First-principles data

## bare monoclinic-phase HfO2 (-111) substrate, surface Hf atom (bonded to 6 O, and to O of the adsorbate; 1.3 Å below the adsorbate-free surface's top heavy atom; one of 2 alike) beside reacted acetylacetone (enol) (split into C5H7O2 (on Hf) and H (on O)), adsorbed at an areal density of 0.76/nm²
HSE06 ΔSCF on r²SCAN+rVV10 geometries results
remark: its lab check passed, but had no case like this; other products may be lower; less sure for a transition metal in a compound
Hf 4f7/2 chemical shift referenced to the substrate's own Hf 4f7/2 line: 0.11 eV